[ωB97X-D3(BJ)] gaseous Zn(NH2)⁺, singlet, cation of: amidozinc: zero-point energy = 0.673 eV
[ωB97X-D3(BJ)] gaseous Al(NEtMe)2⁺, singlet, cation of: bis(ethylmethylamido)aluminium: zero-point energy = 6.065 eV
[ωB97X-D3(BJ)] gaseous GeF2Br, name: bromodifluorogermyl radical: zero-point energy = 0.142 eV
[ωB97X-D3(BJ)] gaseous HfBr⁺, singlet, cation of: hafnium monobromide: zero-point energy = 0.020 eV, harmonic wavenumber = 323 cm-1